Task: estimate the PBEsol result for Sr₂YAgTe₄ in P2/m, #10 (remark: doubtful: the gap is so narrow that the bands may be inverted).
Answer: directional harmonic mean hole mass ⟨1/mh*⟩⁻¹ 0.375 m_0

Q: What does TASK give for B₇N₅P₂ in I4̄m2, #119 (remark: doubtful)?
A: The directional harmonic mean hole mass ⟨1/mh*⟩⁻¹ is 0.370 m_0.

Task: estimate the mBJ result for ordered In₀.₈Al₀.₂As in Imm2, #44.
Answer: directional harmonic mean hole mass ⟨1/mh*⟩⁻¹ 0.167 m_0

Q: What does r²SCAN give for BaO₃ in Aea2, #41?
A: The directional harmonic mean hole mass ⟨1/mh*⟩⁻¹ is 2.427 m_0.

Q: What does HSE06 give for SrY2Te4 in P2/m?
A: The directional harmonic mean hole mass ⟨1/mh*⟩⁻¹ is 0.344 m_0.

Task: estimate the PBEsol+D3 result for CaCdOSe in P6₃mc, #186.
Answer: directional harmonic mean hole mass ⟨1/mh*⟩⁻¹ 0.337 m_0

Q: What does MS0 give for Tl₂SnMg₂Te₄ in C2/m, #12?
A: The directional harmonic mean hole mass ⟨1/mh*⟩⁻¹ is 0.285 m_0.

Task: estimate the rVV10 result for CaMgPCl in R-3m.
Answer: directional harmonic mean hole mass ⟨1/mh*⟩⁻¹ 0.626 m_0, shear modulus (VRH average) 22.25 GPa, E_Hill 55.38 GPa, elastic stiffness c11 87.85 GPa and elastic stiffness c12 32.64 GPa